Computed values

PBEsol predicts that Sr2HfMnO6 (P4/mmm, no. 123) ((001) biaxial strain, ε∥ = +2.4%, ε⊥ = 0) (remark: not the ground state) has a mean distance to the nearest neighbour of 2.116 Å, a shortest distance from Hf to its first shell of neighbours of 2.042 Å and a longest distance from Hf to its first shell of neighbours of 2.064 Å.

PBEsol predicts that tungsten ((001) biaxial strain, ε∥ = +2%, ε⊥ = 0) has a mean distance to the nearest neighbour of 2.770 Å, a shortest distance from W to its first shell of neighbours of 2.770 Å and a longest distance from W to its first shell of neighbours of 2.770 Å.

PBE gives an ultrathin sheet of germanium monosulfide a mean distance to the nearest neighbour of 2.424 Å, a height between the outermost atoms of 2.565 Å, a lattice constant a of 3.652 Å, a lattice constant b of 4.475 Å and a mean distance from the S site to its 3 nearest neighbours of 2.453 Å.

PBE+D3(BJ) predicts that PtPb2 (I4/mmm, no. 139) has a mean distance to the nearest neighbour of 2.961 Å, a lattice constant a of 3.403 Å, a lattice constant c of 12.51 Å and a mean distance from the Pb site to its 4 nearest neighbours of 2.961 Å.

PBE predicts that GaAlN2 (Cm, no. 8) ((001) biaxial strain, ε∥ = +2%, ε⊥ = 0) has a mean distance to the nearest neighbour of 1.946 Å, a shortest distance from Ga to its first shell of neighbours of 1.975 Å and a longest distance from Ga to its first shell of neighbours of 2.017 Å.

PBEsol predicts that Sn2GeGa (Cm, no. 8) (constrained to the Sn2GeSi lattice) has a mean distance to the nearest neighbour of 2.708 Å and a mean distance from the Ga site to its 5 nearest neighbours of 2.812 Å.

PBE gives ScInAl2N4 (P3m1) (-2.25% biaxial strain in the (11-20) plane, other dimensions held) a mean distance to the nearest neighbour of 1.930 Å, a shortest distance from In to its first shell of neighbours of 2.075 Å and a longest distance from In to its first shell of neighbours of 2.184 Å.

PBE predicts that ScPb2BiO6 (Fm-3m, no. 225) (constrained to the ScPb2TaO6 lattice) has a mean distance to the nearest neighbour of 2.212 Å and a mean distance from the Bi site to its 6 nearest neighbours of 2.059 Å.

r²SCAN gives an ultrathin sheet of antimony triiodide (biaxially strained in plane by -0.8%) a mean distance to the nearest neighbour of 3.037 Å, a height between the outermost atoms of 3.568 Å, a shortest distance from Sb to its first shell of neighbours of 3.037 Å and a longest distance from Sb to its first shell of neighbours of 3.037 Å.

PBEsol gives HfSnSi2O8 (I-4m2, no. 119) ((110) biaxial strain, ε∥ = +2%, ε⊥ = 0) a mean distance to the nearest neighbour of 1.729 Å, a shortest distance from Hf to its first shell of neighbours of 2.121 Å and a longest distance from Hf to its first shell of neighbours of 2.273 Å.

LDA gives an ultrathin sheet of BiInS3 a mean distance to the nearest neighbour of 2.618 Å, a height between the outermost atoms of 6.360 Å, a lattice constant a of 3.857 Å, a lattice constant b of 6.710 Å and a mean distance from the S site to its first shell of neighbours of 2.730 Å.

PBE gives cubic perovskite SrNbO3 (-1.5% strain along the [110] axis, no transverse cell relaxation) a mean distance to the nearest neighbour of 2.182 Å, a shortest distance from Sr to its first shell of neighbours of 2.830 Å and a longest distance from Sr to its first shell of neighbours of 2.873 Å.

PBE predicts that Ti3VO8 (P-4m2, no. 115) (+3% strain along the [001] axis, no transverse cell relaxation) has a mean distance to the nearest neighbour of 1.948 Å, a shortest distance from O to its first shell of neighbours of 1.937 Å and a longest distance from O to its first shell of neighbours of 2.044 Å.

LDA gives Pb3SiS8 (R-3m, no. 166) (constrained to the Sn3SiS8 lattice) a mean distance to the nearest neighbour of 2.442 Å and a mean distance from the Pb site to its 6 nearest neighbours of 2.631 Å.

PBE predicts that PbNbO3 (Pm-3m) (on the lattice of BaNbO3) has a mean distance to the nearest neighbour of 2.231 Å and a mean distance from the Pb site to its 12 nearest neighbours of 2.914 Å.

PBE gives CdGeN2 (R3m) (+2% biaxial strain in the (0001) plane, other dimensions held) a mean distance to the nearest neighbour of 1.966 Å, a shortest distance from N to its first shell of neighbours of 1.783 Å and a longest distance from N to its first shell of neighbours of 2.338 Å.

r²SCAN predicts that an ultrathin sheet of Bi2InSbSe6 has a mean distance to the nearest neighbour of 2.778 Å, a height between the outermost atoms of 6.862 Å, a lattice constant a of 4.075 Å, a lattice constant b of 7.132 Å and a mean distance from the Se site to its first shell of neighbours of 2.918 Å.

PBEsol gives PbTiTa2Se8 (Cm) (+2.4% biaxial strain in the (001) plane, other dimensions held) a mean distance to the nearest neighbour of 2.476 Å, a shortest distance from Se to its first shell of neighbours of 2.362 Å and a longest distance from Se to its first shell of neighbours of 2.688 Å.

PBEsol gives Ca2CoAg (P4/mmm, no. 123) ((001) biaxial strain, ε∥ = +2%, ε⊥ = 0) a mean distance to the nearest neighbour of 3.020 Å, a shortest distance from Ag to its first shell of neighbours of 3.172 Å and a longest distance from Ag to its first shell of neighbours of 3.605 Å.

PBEsol gives Zn2Te3O8 (C2/c, no. 15) ((001) biaxial strain, ε∥ = +3%, ε⊥ = 0) a mean distance to the nearest neighbour of 1.940 Å, a shortest distance from Zn to its first shell of neighbours of 2.032 Å and a longest distance from Zn to its first shell of neighbours of 2.248 Å.

PBEsol predicts that Ir2PtPdSi4 (Pm) (on the lattice of Ir2PtCoSi4) has a mean distance to the nearest neighbour of 2.384 Å and a mean distance from the Pd site to its 10 nearest neighbours of 2.620 Å.

PBE+D3(BJ) gives ScTaSe2Te2 (P3m1) (on the lattice of ScTaS2Te2) a mean distance to the nearest neighbour of 2.682 Å and a mean distance from the Se site to its 3 nearest neighbours of 2.571 Å.

PBEsol gives Pd3Sn (Pmmn, no. 59) ((100) biaxial strain, ε∥ = +1.6%, ε⊥ = 0) a mean distance to the nearest neighbour of 2.791 Å, a shortest distance from Sn to its first shell of neighbours of 2.791 Å and a longest distance from Sn to its first shell of neighbours of 2.915 Å.

PBE predicts that RbFe2Se3 (Cmcm, no. 63) (constrained to the CsFe2Se3 lattice) (remark: doubtful) has a mean distance to the nearest neighbour of 2.597 Å and a mean distance from the Rb site to its 10 nearest neighbours of 3.856 Å.

PBEsol gives Hf4SnGeSi2O16 (P-4m2, no. 115) (+1.6% strain along the [001] axis, no transverse cell relaxation) a mean distance to the nearest neighbour of 1.805 Å, a shortest distance from O to its first shell of neighbours of 1.648 Å and a longest distance from O to its first shell of neighbours of 2.414 Å.

PBE predicts that Lu2ScCd9 (P-3m1, no. 164) (constrained to the Lu2ScIn9 lattice) has a mean distance to the nearest neighbour of 3.216 Å and a mean distance from the Cd site to its 12 nearest neighbours of 3.247 Å.

PBE+D3(BJ) predicts that CdSnO2 (P4mm) (on the lattice of MgSnO2) has a mean distance to the nearest neighbour of 2.187 Å and a mean distance from the Cd site to its 4 nearest neighbours of 2.231 Å.

PBE+D3(BJ) predicts that AuInSn (I4mm, no. 107) (constrained to the CuInSn lattice) has a mean distance to the nearest neighbour of 2.923 Å and a mean distance from the Au site to its 12 nearest neighbours of 3.006 Å.

PBEsol gives FeMn3Zn4 (P4/mmm, no. 123) ((001) biaxial strain, ε∥ = +3%, ε⊥ = 0) a mean distance to the nearest neighbour of 2.628 Å, a shortest distance from Mn to its first shell of neighbours of 2.632 Å and a longest distance from Mn to its first shell of neighbours of 2.719 Å.

r²SCAN gives scheelite-type thorium germanate ((001) biaxial strain, ε∥ = +1.5%, ε⊥ = 0) a mean distance to the nearest neighbour of 1.888 Å, a shortest distance from Ge to its first shell of neighbours of 1.782 Å and a longest distance from Ge to its first shell of neighbours of 1.782 Å.

PBE predicts that Rb2MnSe2 (Ibam, no. 72) (shear strain of +3.6% between the [010] and [100] directions) has a mean distance to the nearest neighbour of 2.948 Å, a shortest distance from Rb to its first shell of neighbours of 3.492 Å and a longest distance from Rb to its first shell of neighbours of 4.155 Å.

PBEsol predicts that half-Heusler IrMnSb (+2.4% strain along the [001] axis, no transverse cell relaxation) has a mean distance to the nearest neighbour of 2.632 Å, a shortest distance from Sb to its first shell of neighbours of 2.632 Å and a longest distance from Sb to its first shell of neighbours of 2.632 Å.